Compound  Symmetry  System  Theory  Remark  Result
AuAg3  Cmmm  shear strain of +1.2% between the [010] and [100] directions  EAM (force field)  -  total energy per atom referenced to zero strain 0.379 meV per atom; tangential stress 0.602 GPa
Hf2Zr3S10  -  sheet, +1.2% biaxial strain in its plane  r2SCAN  without LO-TO splitting  highest Γ-point phonon frequency 335 cm⁻¹